Calculated properties

At the r2SCAN+rVV10 level, orthorhombic TlI (010)/hexagonal BaAgP (0001) shows a W_sep of 0.67 J/m², a minimum distance across the interface d_min of 3.13 Å and an interface dipole Δ of 1.53 eV.

At the r2SCAN+rVV10 level, F-43m BP(110) on Pnma NdRhO3(100) shows a W_sep of 3.27 J/m², a minimum distance across the interface d_min of 1.42 Å and an interface dipole Δ of 1.17 eV.

According to r2SCAN+rVV10, tetragonal NbP (103)/orthorhombic Sb₂S₃ (101) (remark: this method failed a lab check: work of separation) has a W_sep of 0.72 J/m².

At the r2SCAN+rVV10 level, Cmc21 Bi2SiO5(110) on I-42d MgGeAs2(110) shows a W_sep of 1.27 J/m², a minimum distance across the interface d_min of 1.86 Å and an interface dipole Δ of -2.08 eV.

At the r2SCAN+rVV10 level, tetragonal Sn (110)/tetragonal HfO₂ (101) (remark: this method failed a lab check: work of separation) shows a W_sep of 0.55 J/m².

At the r2SCAN+rVV10 level, rhombohedral YOF (0001)/rhombohedral CsICl₂ (011̄2) shows a W_sep of 0.18 J/m², a minimum distance across the interface d_min of 2.88 Å and an interface dipole Δ of 0.18 eV.

At the r2SCAN+rVV10 level, Tl(0001) on CoSi(001) (FeSi structure) shows a W_sep of 1.52 J/m², a work of adhesion (limited to the metal's work of cohesion) of 0.94 J/m², an angle of contact of 0 deg and an interface distance d_int of 2.27 Å.

According to r2SCAN+rVV10, rhombohedral Ba₃As₂O₈ (011̄2)/spinel Co₃O₄ (110) has a W_sep of 1.28 J/m², a minimum distance across the interface d_min of 1.97 Å and an interface dipole Δ of -1.96 eV.